Simulation summary

| Formula | Space group | System | Method | Remark | Maximum zone-center phonon frequency (no LO-TO splitting) [1/cm] |
|---|---|---|---|---|---|
| SnGeO2 | P4/nmm | +3% biaxial strain in the (001) plane, other dimensions held | r2SCAN+rVV10 | without LO-TO splitting | 525 |
| KBiNb₂O₆ | No. 121 | - | SevenNet-0 (machine-learned potential) | without LO-TO splitting | 703 |